Simulation summary

Formula; Symmetry; System; Theory; Remark; Result
PtNiAl2; P21; +1.6% biaxial strain in the (010) plane; SCAN; -; "energy relative to the unstrained cell 7.168 meV/atom; mean in-plane stress, positive in tension 5.441 GPa"
CuGaSeTe; I212121; +3% (001) biaxial strain; PET-MAD-S 1.6 (machine-learned potential); -; "energy relative to the unstrained cell 8.786 meV/atom; mean in-plane stress, positive in tension 1.900 GPa"
Sc2AlN3; P-3m1; ε_[11-20] = +1%, uniaxial; r²SCAN; -; "energy relative to the unstrained cell 1.224 meV/atom; uniaxial stress, positive in tension 3.759 GPa"
alpha-GeTe; R3m; +1.5% biaxial strain in the (0001) plane; MACE-MPA-0 (machine-learned potential); -; "energy relative to the unstrained cell 2.728 meV/atom; mean in-plane stress, positive in tension 1.022 GPa"
CsPbCl3; R3m; -0.5% (0001) biaxial strain; PBEsol; -; "energy relative to the unstrained cell 0.098 meV/atom; mean in-plane stress, positive in tension -0.093 GPa"
V2Sn2S7Se; P3m1; ε_[11-20] = +1%, uniaxial; PET-OMat-S+D3(BJ) (machine-learned potential); -; "energy relative to the unstrained cell 0.638 meV/atom; uniaxial stress, positive in tension 0.985 GPa"
B2NP; Cm; -1.2% uniaxial strain along [001]; GFN1-xTB (tight binding); -; "energy relative to the unstrained cell 1.673 meV/atom; uniaxial stress, positive in tension -4.476 GPa"
BiSbSe3; -; freestanding sheet, in-plane εxx = εyy = -1%; LDA; -; "energy relative to the unstrained cell 1.756 meV/atom; mean in-plane stress, positive in tension -1.019 N/m"
MgI2; R-3m; -1.5% (0001) biaxial strain; PBE+D3(BJ); -; "energy relative to the unstrained cell 3.096 meV/atom; mean in-plane stress, positive in tension -0.960 GPa"
In3GaPAs3; R3m; ε_[11-20] = -1.5%, uniaxial; GFN1-xTB (tight binding); -; "energy relative to the unstrained cell 0.977 meV/atom; uniaxial stress, positive in tension -0.803 GPa"
LuGaO3; P63/mmc; -0.8% biaxial strain in the (11-20) plane; PBE; doubtful; energy relative to the unstrained cell 1.393 meV/atom
InGaPSb; P3m1; -0.5% (0001) biaxial strain; PET-OMat-S (machine-learned potential); -; "energy relative to the unstrained cell 0.504 meV/atom; mean in-plane stress, positive in tension -0.575 GPa"